Calculated properties

Task: estimate the r2SCAN result for Cu substituting for Ni (site 1 of 2) in RhNi3Al4 (P4/mmm) (1 in 12).
Answer: unit-cell parameter a 5.792 Å, c-axis length 2.917 Å, average bond length at the dopant site (8 nearest neighbors) 2.498 Å and ΔV/V (per-atom volumes) 0.543 %

Task: estimate the r²SCAN+rVV10 result for the Ta_W defect (site 2 of 3) in W₃Se₂Te₄ (#156) (1 of 12 replaced).
Answer: unit-cell parameter a 3.465 Å, c-axis length 21.38 Å, average bond length at the dopant site (6 nearest neighbors) 2.597 Å and ΔV/V (per-atom volumes) 0.301 %

Task: estimate the PBEsol result for CdCN₂ (#122).
Answer: unit-cell parameter a 9.727 Å, c-axis length 5.652 Å, density 3.787 g cm⁻³, average nearest-neighbor distance ⟨d_NN⟩ 1.470 Å and shortest interatomic distance 1.232 Å

Task: estimate the r²SCAN+rVV10 result for the Zr_Pb defect in litharge (PbO) (1 of 16 replaced).
Answer: unit-cell parameter a 3.988 Å, c-axis length 4.914 Å, average bond length at the dopant site (4 nearest neighbors) 2.046 Å and ΔV/V (per-atom volumes) -1.449 %

Task: estimate the r2SCAN result for Pd substituting for Al (next to 9 Al and 3 Mn) in gamma2-Mn5Al8 (R3m) (1 in 16).
Answer: unit-cell parameter a 12.75 Å, c-axis length 7.969 Å, average bond length at the dopant site (12 nearest neighbors) 2.658 Å and ΔV/V (per-atom volumes) 0.404 %

Q: What does r2SCAN give for the In_Al defect in Sr₃TiAl₂O₉ (#164) (1 of 6 replaced)?
A: The unit-cell parameter a is 5.482 Å, the c-axis length is 6.722 Å, the average bond length at the dopant site (6 nearest neighbors) is 2.083 Å and the ΔV/V (per-atom volumes) is 3.506 %.

Task: estimate the r2SCAN result for Pb substituting for Ga in L12 Fe3Ga (Pm-3m) (1 in 8).
Answer: unit-cell parameter a 3.677 Å, average bond length at the dopant site (12 nearest neighbors) 2.682 Å and ΔV/V (per-atom volumes) 2.910 %

Q: What does PBEsol give for Ni substituting for Cu in Ti4Rh5Cu (P4/mmm) (1 in 4)?
A: The unit-cell parameter a is 3.114 Å, the c-axis length is 14.48 Å, the average bond length at the dopant site (10 nearest neighbors) is 2.621 Å and the ΔV/V (per-atom volumes) is -0.113 %.

Q: What does PBEsol give for the Se_S defect (5-fold site) in RbUCuS₃ (#63) (1 of 18 replaced)?
A: The unit-cell parameter a is 3.900 Å, the unit-cell edge length b is 14.52 Å, the c-axis length is 10.12 Å, the d_avg (doped site to nearest atom) is 2.413 Å and the ΔV/V (per-atom volumes) is 0.484 %.

Task: estimate the r2SCAN result for MnAuAg (#107).
Answer: unit-cell parameter a 3.376 Å, c-axis length 8.801 Å, density 11.91 g cm⁻³, average nearest-neighbor distance ⟨d_NN⟩ 2.769 Å and shortest interatomic distance 2.750 Å

Task: estimate the r2SCAN result for the Pd_Mo defect in Cr3Si-type Mo₃Al (1 of 24 replaced).
Answer: unit-cell parameter a 4.948 Å, average bond length at the dopant site (14 nearest neighbors) 2.894 Å and ΔV/V (per-atom volumes) 0.140 %

Task: estimate the r2SCAN result for BaYAgS₂Se (#63).
Answer: unit-cell parameter a 4.155 Å, unit-cell edge length b 13.99 Å and c-axis length 10.62 Å